compound	theory	remark	result
a-(Al2O3)0.55(SiO2)0.45	r²SCAN+rVV10	a learned potential made the glass	density ρ 2.915 g/cc; Young's modulus E 122 GPa; average cation coordination number 4.44; bond length averaged over all bonds 1.767 Å; formation energy per atom -3.11 eV per atom
a-(In2O3)0.274(GeO2)0.382(ZnO)0.344	r²SCAN+rVV10	a learned potential made the glass	density ρ 5.891 g/cc; Young's modulus E 95.0 GPa; average cation coordination number 4.98; bond length averaged over all bonds 2.022 Å; formation energy per atom -1.73 eV per atom
a-(Ta2O5)0.513(La2O3)0.226(HfO2)0.261	r²SCAN+rVV10	a learned potential made the glass	density ρ 7.413 g/cc; Young's modulus E 82.3 GPa; average cation coordination number 6.16; bond length averaged over all bonds 2.156 Å; formation energy per atom -3.33 eV per atom
a-(Ta2O5)0.397(ZrO2)0.413(La2O3)0.19	r²SCAN+rVV10	a learned potential made the glass	density ρ 7.057 g/cc; Young's modulus E 105 GPa; average cation coordination number 6.41; bond length averaged over all bonds 2.173 Å; formation energy per atom -3.39 eV per atom
a-Si0.83La0.17O0.23N1.12	r²SCAN+rVV10	a learned potential made the glass	density ρ 3.794 g/cc; Young's modulus E 182 GPa; average cation coordination number 4.51; bond length averaged over all bonds 1.967 Å; formation energy per atom -1.54 eV per atom
amorphous Ge27Se39Te24S10	r²SCAN+rVV10	a learned potential made the glass	density ρ 4.397 g/cc; Young's modulus E 17.5 GPa; mean coordination number ⟨r⟩ 2.56; bond length averaged over all bonds 2.441 Å; formation energy per atom -0.131 eV per atom
a-(SnO2)0.789(WO3)0.158(In2O3)0.053	r²SCAN+rVV10	a learned potential made the glass	density ρ 6.738 g/cc; Young's modulus E 118 GPa; average cation coordination number 5.88; bond length averaged over all bonds 2.055 Å; formation energy per atom -1.82 eV per atom
amorphous Ge34As15Se51	r²SCAN+rVV10	a learned potential made the glass	density ρ 4.543 g/cc; Young's modulus E 23.6 GPa; mean coordination number ⟨r⟩ 2.82; bond length averaged over all bonds 2.424 Å; formation energy per atom -0.123 eV per atom
a-Ga15Ge13Te72 (at.%)	r²SCAN+rVV10	a learned potential made the glass	density ρ 5.447 g/cc; Young's modulus E 23.8 GPa; mean coordination number ⟨r⟩ 2.78; bond length averaged over all bonds 2.689 Å; formation energy per atom -0.0703 eV per atom
amorphous Al42Si38Hf20 oxynitride with 15% N	r²SCAN+rVV10	a learned potential made the glass	density ρ 4.361 g/cc; Young's modulus E 126 GPa; average cation coordination number 4.57; bond length averaged over all bonds 1.839 Å; formation energy per atom -2.87 eV per atom
a-Ge31As27Se4.6S37.4 (at.%)	a learned potential	-	density ρ 3.713 g/cc; number of atoms per unit volume 38.30 atoms/nm³; average coordination 2.874
a-(HfO2)0.55(SiO2)0.45	r²SCAN+rVV10	a learned potential made the glass	density ρ 5.913 g/cc; Young's modulus E 95.1 GPa; average cation coordination number 5.09; bond length averaged over all bonds 1.926 Å; formation energy per atom -3.33 eV per atom
Co57Zr17Ta14Mo12 metallic glass (at.%)	DFT-r2SCAN	a learned potential made the glass	density ρ 10.02 g/cc; mean coordination number ⟨r⟩ 12.4; bond length averaged over all bonds 2.731 Å; formation energy per atom 0.0341 eV per atom
Fe37Co26Cr10B27 metallic glass (at.%)	DFT-r2SCAN	a learned potential made the glass	density ρ 7.404 g/cc; mean coordination number ⟨r⟩ 12.0; bond length averaged over all bonds 2.411 Å; formation energy per atom 0.0331 eV per atom
a-Zr0.61Hf0.23Al0.16O1.06N0.57	r²SCAN+rVV10	a learned potential made the glass	density ρ 6.283 g/cc; Young's modulus E 153 GPa; average cation coordination number 5.74; bond length averaged over all bonds 2.109 Å; formation energy per atom -2.86 eV per atom
a-(SiO2)0.87(Y2O3)0.102(B2O3)0.028	r²SCAN+rVV10	a learned potential made the glass	density ρ 2.814 g/cc; Young's modulus E 63.6 GPa; average cation coordination number 4.29; bond length averaged over all bonds 1.778 Å; formation energy per atom -3.07 eV per atom
a-Ge18Te82 (at.%)	a learned potential	-	density ρ 5.432 g/cc; number of atoms per unit volume 27.79 atoms/nm³; average coordination 2.566
a-Al0.54Sr0.46O0.6N0.45	r²SCAN+rVV10	a learned potential made the glass	density ρ 3.901 g/cc; Young's modulus E 98.5 GPa; average cation coordination number 4.94; bond length averaged over all bonds 2.283 Å; formation energy per atom -2.30 eV per atom
amorphous Ni61Ta21P18	DFT-r2SCAN	a learned potential made the glass	density ρ 10.78 g/cc; mean coordination number ⟨r⟩ 11.8; bond length averaged over all bonds 2.563 Å; formation energy per atom -0.362 eV per atom
amorphous Ge13Sb9Te78	r²SCAN+rVV10	a learned potential made the glass	density ρ 5.610 g/cc; Young's modulus E 19.6 GPa; mean coordination number ⟨r⟩ 2.53; bond length averaged over all bonds 2.789 Å; formation energy per atom 0.0710 eV per atom
amorphous Ga39Sn32In29 oxide	r²SCAN+rVV10	a learned potential made the glass	density ρ 6.228 g/cc; Young's modulus E 121 GPa; average cation coordination number 5.34; bond length averaged over all bonds 2.035 Å; formation energy per atom -1.86 eV per atom
W79B21 metallic glass (at.%)	DFT-r2SCAN	a learned potential made the glass	density ρ 17.27 g/cc; mean coordination number ⟨r⟩ 12.3; bond length averaged over all bonds 2.742 Å; formation energy per atom 0.189 eV per atom
a-Ge17As6Te20Se57 (at.%)	r²SCAN+rVV10	a learned potential made the glass	density ρ 4.533 g/cc; Young's modulus E 14.9 GPa; mean coordination number ⟨r⟩ 2.41; bond length averaged over all bonds 2.457 Å; formation energy per atom -0.0788 eV per atom
a-Si0.72Mg0.28O0.86N0.57	r²SCAN+rVV10	a learned potential made the glass	density ρ 2.823 g/cc; Young's modulus E 138 GPa; average cation coordination number 4.18; bond length averaged over all bonds 1.808 Å; formation energy per atom -2.16 eV per atom
a-Ge12Sb15Te42Se31 (at.%)	r²SCAN+rVV10	a learned potential made the glass	density ρ 5.238 g/cc; Young's modulus E 19.1 GPa; mean coordination number ⟨r⟩ 2.49; bond length averaged over all bonds 2.650 Å; formation energy per atom -0.0575 eV per atom
Ni56Ta33Si11 metallic glass (at.%)	DFT-r2SCAN	a learned potential made the glass	density ρ 12.07 g/cc; mean coordination number ⟨r⟩ 12.2; bond length averaged over all bonds 2.649 Å; formation energy per atom -0.250 eV per atom
a-Si0.63B0.28Al0.09O0.8N0.68	r²SCAN+rVV10	a learned potential made the glass	density ρ 2.533 g/cc; Young's modulus E 131 GPa; average cation coordination number 3.74; bond length averaged over all bonds 1.639 Å; formation energy per atom -1.94 eV per atom
a-(SiO2)0.667(La2O3)0.19(ZnO)0.143	r²SCAN+rVV10	a learned potential made the glass	density ρ 4.164 g/cc; Young's modulus E 73.7 GPa; average cation coordination number 5.01; bond length averaged over all bonds 2.064 Å; formation energy per atom -3.14 eV per atom
amorphous Zr79Ti21 oxide	r²SCAN+rVV10	a learned potential made the glass	density ρ 5.267 g/cc; Young's modulus E 140 GPa; average cation coordination number 6.47; bond length averaged over all bonds 2.104 Å; formation energy per atom -3.59 eV per atom
a-Ge23Si6Se71 (at.%)	r²SCAN+rVV10	a learned potential made the glass	density ρ 3.984 g/cc; Young's modulus E 13.1 GPa; mean coordination number ⟨r⟩ 2.58; bond length averaged over all bonds 2.361 Å; formation energy per atom -0.211 eV per atom
a-SnO2–In2O3–ZnO (63.8 mol% SnO2, 22.7 mol% In2O3, 13.5 mol% ZnO)	r²SCAN+rVV10	a learned potential made the glass	density ρ 6.591 g/cc; Young's modulus E 116 GPa; average cation coordination number 5.63; bond length averaged over all bonds 2.097 Å; formation energy per atom -1.75 eV per atom
amorphous Ta68Ba21Bi11 oxide	r²SCAN+rVV10	a learned potential made the glass	density ρ 7.438 g/cc; Young's modulus E 68.0 GPa; average cation coordination number 6.30; bond length averaged over all bonds 2.250 Å; formation energy per atom -2.99 eV per atom